Computed values

Compound  Space group  Case  Method  Remark  Result
CdPbTe2  R-3m  (0001) biaxial strain, ε∥ = +1.5%, ε⊥ = 0  PET-OMat-S (machine-learned potential)  -  total energy per atom referenced to zero strain 4.084 meV atom⁻¹; mean in-plane normal stress in the tension-positive convention 1.300 GPa
SnSi3O8  P2/m  +0.8% biaxial strain in the (001) plane  rigid-ion Morse (force field)  -  total energy per atom referenced to zero strain 1.652 meV atom⁻¹; mean in-plane normal stress in the tension-positive convention 3.562 GPa
alpha-Fe  -  +0.75% [110] uniaxial strain  MEAM (force field)  -  total energy per atom referenced to zero strain 0.479 meV atom⁻¹; σ (uniaxial, tension positive) 1.742 GPa
Ni9Ga3C  P4/mmm  -0.75% biaxial strain in the (001) plane  PET-OMat-S (machine-learned potential)  -  total energy per atom referenced to zero strain 0.909 meV atom⁻¹; mean in-plane normal stress in the tension-positive convention -1.751 GPa
W4Mo  C2/m  +2.4% biaxial strain in the (100) plane, other dimensions held  PET-OMat-S (machine-learned potential)  -  total energy per atom referenced to zero strain 35.80 meV atom⁻¹; mean in-plane normal stress in the tension-positive convention 14.04 GPa
Ni3Co4Mn  P-4m2  (100) biaxial strain, ε∥ = +3%, ε⊥ = 0  MEAM (force field)  -  total energy per atom referenced to zero strain 24.16 meV atom⁻¹; mean in-plane normal stress in the tension-positive convention 10.76 GPa
ZrSSe  -  nanosheet, biaxially strained in plane by -1.6%  PET-MAD-S 1.6+D3(BJ) (machine-learned potential)  -  total energy per atom referenced to zero strain 5.828 meV atom⁻¹; average in-plane stress σ2D (+ tensile, − compressive) -1.482 N/m
α-Na2CO3  -  (0001) biaxial strain, ε∥ = +4.5%, ε⊥ = 0  PET-OMAD-S (machine-learned potential)  -  total energy per atom referenced to zero strain 20.58 meV atom⁻¹; mean in-plane normal stress in the tension-positive convention 5.272 GPa
rock-salt SnTe  Fm-3m  -1% biaxial strain in the (110) plane  PBE+SOC  -  total energy per atom referenced to zero strain 1.765 meV atom⁻¹; mean in-plane normal stress in the tension-positive convention -0.872 GPa
Zr2TiGeO8  Cm  -1.2% biaxial strain in the (010) plane  DFT-PBEsol  -  total energy per atom referenced to zero strain 4.218 meV atom⁻¹; mean in-plane normal stress in the tension-positive convention -4.153 GPa
RbBr  Pm-3m  +6.75% shear, axes [001] and [110]  MACE-MPA-0 (machine-learned potential)  -  total energy per atom referenced to zero strain 3.064 meV atom⁻¹; shear stress τ 0.391 GPa
Ga6SbBi5  Cm  -4.5% uniaxial strain along [010]  DFT-PBEsol  doubtful  total energy per atom referenced to zero strain 12.87 meV atom⁻¹
Li7VAs4  C2/c  +1.2% shear strain between [100] and [010]  DFT-PBEsol  -  total energy per atom referenced to zero strain 0.213 meV atom⁻¹; shear stress τ 0.323 GPa
hcp Cu  -  +0.75% (10-10) biaxial strain  MEAM (force field)  -  total energy per atom referenced to zero strain 0.922 meV atom⁻¹; mean in-plane normal stress in the tension-positive convention 1.652 GPa
ZnMg5O6  C2/m  -2% (001) biaxial strain  DFT-PBE  -  total energy per atom referenced to zero strain 9.180 meV atom⁻¹; mean in-plane normal stress in the tension-positive convention -7.634 GPa
ordered Ga0.5Al0.5As  P-4m2  (001) biaxial strain, ε∥ = -4.5%, ε⊥ = 0  DFT-PBEsol  -  total energy per atom referenced to zero strain 52.34 meV atom⁻¹; mean in-plane normal stress in the tension-positive convention -8.911 GPa